H interstitial in low-density amorphous InGaZnO4 (5.24 g/cm³), averaged over the O sites of 2 In + 1 Ga type | DFT (r2SCAN) (remark: a learned potential made the glass; not checked against measurements) | ΔE vs the average O site for the +1 charge state -0.02 eV
interstitial H in amorphous In-Ga-Zn oxide (In:Ga:Zn = 4:2:3), mean over O sites bonded to 1 Ga + 2 Zn | DFT (r2SCAN) (remark: a learned potential made the glass; not checked against measurements) | ΔE vs the average O site for the +1 charge state -0.34 eV
O vacancy in amorphous In–Ga–Zn–O with a cation ratio In:Ga:Zn of 5:1:3, average of (1 In, 1 Ga, 1 Zn)-coordinated O sites | DFT (r2SCAN) (remark: a learned potential made the glass; not checked against measurements) | ΔE vs the average O site for the +2 charge state 0.10 eV
H interstitial in 5:1:6 (In:Ga:Zn) amorphous In-Ga-Zn oxide, averaged over the O sites of 3 In + 1 Zn type | DFT (r2SCAN) (remark: a learned potential made the glass; not checked against measurements) | ΔE vs the average O site for the +1 charge state 0.05 eV
O vacancy in amorphous In–Ga–Zn–O with a cation ratio In:Ga:Zn of 1:3:2, averaged over the O sites of 2 In + 2 Ga type | DFT (r2SCAN) (remark: a learned potential made the glass; not checked against measurements) | ΔE vs the average O site for the +2 charge state -0.22 eV
O vacancy in amorphous In–Ga–Zn–O with a cation ratio In:Ga:Zn of 1:2:1, averaged over the O sites of 2 In + 1 Zn type | DFT (r2SCAN) (remark: a learned potential made the glass; not checked against measurements) | ΔE vs the average O site for the +2 charge state -0.15 eV
an O vacancy in amorphous In-Ga-Zn oxide (In:Ga:Zn = 2:1:2), mean over O sites bonded to 2 In + 2 Zn | DFT (r2SCAN) (remark: a learned potential made the glass; not checked against measurements) | ΔE vs the average O site for the +2 charge state -0.03 eV